DFT results

- gaseous Ag(hfac)(SMe2), hfac: hexafluoroacetylacetonato: PBE0-D3(BJ) shortest Ag–O bond distance between the central atom and a ligand 2.131 Å, longest Ag–O coordination distance at the Ag center 2.408 Å, d_Ag-S (central atom-ligand bond) 2.383 Å, q_IAO of the central Ag 0.60 e, QTAIM atomic charge q(Ag) at the central atom 0.57 e